DD-RSH-CAM gives Bi at the Si position (BiSi) in silicon carbodiimide nitride in Aea2 a Bi–N nearest-neighbour bond length for charge +1 of 2.02 Å, an off-center displacement of Bi (charge state +1) of 0.26 Å, a Bi–N nearest-neighbour bond length for charge 0 of 2.11 Å, an off-center displacement of Bi (charge state 0) of 0.62 Å, a Bi–N nearest-neighbour bond length for charge -1 of 2.17 Å and an off-center displacement of Bi (charge state -1) of 0.71 Å.
HSE06 predicts that a Bi atom occupying an Al lattice site in Al7N8Sc in Cm (an ordered alloy, on the 2a site with 4 N neighbours at a mean 1.91 Å) has a Bi–N nearest-neighbour bond length for charge -1 of 2.28 Å, an off-center displacement of Bi (charge state -1) of 0.23 Å, a Bi–N nearest-neighbour bond length for charge -2 of 2.32 Å and an off-center displacement of Bi (charge state -2) of 0.37 Å.